Compound & Symmetry & Case & Method & Result \\
\hline
MnCuCo₂Pt₂Ni₂ & #123 & - & PBE & density of states within about 0.4 eV of the Fermi energy 1.155 states/eV per atom; degree of spin polarisation around EF -36.21 %; maximum atom-resolved spin moment 3.255 Bohr magnetons \\
B₂O₃ & #167 & +1% biaxial strain in the (0001) plane & r2SCAN+rVV10 & CBM effective mass 0.66 m0 \\